1. rubidium triborate (RbB3O5) (space group #76): DFT-r2SCAN density ρ 2.55 g/cc, energy above the convex hull of competing phases 34 meV atom⁻¹, cohesion energy 6.27 eV/atom
2. α-NaFeO2-type SrHfN2 (space group R-3m): a calculation of effective masses (r²SCAN on HSE06's structure, without spin-orbit coupling) direction-averaged hole mass 0.53 m₀, electron DOS mass 0.77 m₀, electron effective mass in the lightest direction 0.28 m₀, largest principal value of the conduction-band effective mass tensor 0.30 m₀, splitting between the lowest and next conduction bands at the conduction band minimum 4.82 eV, r²SCAN hole DOS mass mdh 0.93 m₀
3. RbMo3O9 (space group #191): r²SCAN+rVV10 density ρ 4.83 g/cc, energy above the convex hull of competing phases 18 meV atom⁻¹, cohesion energy 5.60 eV/atom, N(EF) 0.11 per eV per atom
4. Be(N3)Br (space group #13): r²SCAN+rVV10 min. optical phonon freq. 38 cm⁻¹, highest Γ-point phonon frequency including LO–TO splitting 2436 cm⁻¹, combined spectral width of the hyperbolic regions 418 cm⁻¹, lowest polar phonon frequency 189 cm⁻¹
5. LiZrCuP2 (space group #156): DFT-PBE net magnetization 0.00 μ_B/atom
6. LaBiO2Cl2 (space group Pmma): DFT-r2SCAN net magnetization 0.00 μ_B/atom
7. In6MoO12 (space group #148): DFT-r2SCAN static k value 72.4
8. TaNbO5 (space group I4/mmm): r²SCAN with independent particles and HSE06's gap IPA optical dielectric constant 4.40, constringence 23.4, theoretical maximum solar cell efficiency for a film 500 nm thick 0.2 %, optical absorption coefficient α at 589 nm 0.00 per μm
9. Sr2Sn (space group #62): r²SCAN+rVV10, averaged at 300 K direction-averaged hole mass 0.46 m₀
10. diruthenium phosphide (Ru2P) (space group #225): DFT-PBEsol net magnetization 0.00 μ_B/atom
11. NaSc(SO4)2 (space group P3): DFT-r2SCAN high-frequency relative permittivity 2.40
12. YPt2Pb (space group #194): DFT-r2SCAN density ρ 13.53 g/cc, energy above the convex hull of competing phases 54 meV atom⁻¹, cohesion energy 5.44 eV/atom, N(EF) 0.48 per eV per atom